First-principles data

MoH2 adsorbed on the Si-terminated Mo5Si3(110) surface / r2SCAN+rVV10//rev-vdW-DF2 (remark: the same calculation in rev-vdW-DF2 missed its lab check) / formation energy using bulk molybdenum and the gas-phase H2 molecule as references: 0.41 eV
SiI adsorbed on Si/Ti-terminated C54-TiSi2(131) (axes a < b < c) / r2SCAN+rVV10//rev-vdW-DF2 (remark: the same calculation in rev-vdW-DF2 missed its lab check; the surface itself rearranges; some starts fell apart, so it may be short-lived) / formation energy E_f with respect to gaseous SiH4, HI and H2: -1.81 eV
surface-bound CH3CH2C on silicon-terminated tetragonal MoSi2(112) / RPBE//rev-vdW-DF2 (remark: the same calculation in rev-vdW-DF2 missed its lab check) / formation energy with CH4(g) and H2(g) as reference states: 2.83 eV
SiFI adsorbed on the Si-terminated CoSi2(111) surface / r2SCAN+rVV10//rev-vdW-DF2 (remark: the same calculation in rev-vdW-DF2 missed its lab check) / formation energy w.r.t. HF(g) + SiH4(g) + HI(g) + H2(g): -3.02 eV
Mo(CO)2(NO) on Mo(111) / RPBE//rev-vdW-DF2 (remark: the same calculation in rev-vdW-DF2 missed its lab check) / energy of formation from Mo(s), CH4(g), H2O(g), NH3(g) and H2(g): 4.29 eV
CH3CHCH adsorbed on the Al-terminated Al3Ti(110) surface / r2SCAN+rVV10//rev-vdW-DF2 (remark: the same calculation in rev-vdW-DF2 missed its lab check) / formation energy with CH4(g) and H2(g) as reference states: 2.93 eV
N/Ti-terminated TiN(100) with adsorbed Ti(NH3)I / r2SCAN+rVV10//rev-vdW-DF2 (remark: the same calculation in rev-vdW-DF2 missed its lab check) / E_f (vs. Ti(s), HI(g), NH3(g), H2(g)): -2.21 eV
Co/Si-terminated CoSi(100) with adsorbed CH3CCH2 / RPBE//rev-vdW-DF2 (remark: the same calculation in rev-vdW-DF2 missed its lab check) / formation energy with CH4(g) and H2(g) as reference states: 2.97 eV
H_i defect in amorphous In-Ga-Zn oxide, cation ratio In:Ga:Zn = 1:1:2, mean over 3 sites with 3 Zn around the hydroxyl's O, Fermi level at the conduction band minimum, against ½H2 / DFT-HSE06 (remark: a learned potential made the glass; not checked against measurements) / ΔEf (charge +1): -0.82 eV
CCHCHCHCO adsorbed on Co(0001) / optB88-vdW//rev-vdW-DF2 (remark: the same calculation in rev-vdW-DF2 missed its lab check) / formation energy E_f with respect to gaseous CH4, H2O and H2: 5.65 eV
F on O's site in amorphous InGaZnO4, at an O site originally bonded to Ga at 1.89 Å, Zn at 2.07 Å, In at 2.13 Å, Zn at 2.15 Å, Fermi level at the conduction band minimum, against ½F2 and ½O2 / DFT-HSE06 (remark: a learned potential made the glass; not checked against measurements; one site in one model; includes a lasting rearrangement of the glass) / ΔEf (charge -1): 0.21 eV
interstitial O in amorphous In-Ga oxide (In:Ga = 3:1), at a site where it rests at charge 0 as a peroxide ion, with O bonded to Ga at 1.96 Å, In at 2.20 Å, and O bonded to Ga at 1.88 Å, In at 2.56 Å, Fermi level at the conduction band minimum, against ½O2 / DD-PBE0 (remark: a learned potential made the glass; not checked against measurements, and a related check on crystals missed; one site in one model) / ΔEf (charge 0): 0.89 eV / ΔEf (charge -2): -1.09 eV